Computed values

Calculations on wurtzite GaAs in P6_3mc, hexagonal with GGA-PBE yield an energy per atom referenced to the NiAs-type structure of -342.1 meV per atom. With SCAN, we obtain for MoN in I4/mmm, tetragonal (remark: doubtful: it includes the strain energy of another functional's geometry) an energy per atom referenced to the NiAs-type structure of 217.9 meV per atom.